Q: What does r²SCAN+rVV10 give for an O atom (in C2H7O3Si; bonded to C and Si; one of 2 alike) of the adsorbed product of the step O-Si(nPr)(OMe)2* + H2O → O-Si(OH)(OMe)2* + C3H8 (earlier: Si(nPr)(OMe)3 binds at O-H and loses OMe as MeOH) on α-cristobalite SiO2(101) with 4.9 single silanols per nm² (coverage 0.61 per nm²) (remark: the product may have lower forms)?
A: The bond distance R(O–C) is 1.43 Å, the bond distance R(O–Si) is 1.61 Å and the vertical offset Δz from the highest non-H atom of the pre-adsorption surface is 2.2 Å.

Q: What does r²SCAN+rVV10 give for an O atom (in C3CoNO4; bonded to C; one of 3 alike) of reacted Co(CO)3(NO) (inserted into a surface Si-Si bond) on H/Si(100)-(2×1) (1 ML, one H per dimer atom) (adsorbed at an areal density of 0.85/nm²) (remark: other products may be lower)?
A: The bond distance R(O–C) is 1.14 Å and the vertical offset Δz from the highest non-H atom of the pre-adsorption surface is 4.1 Å.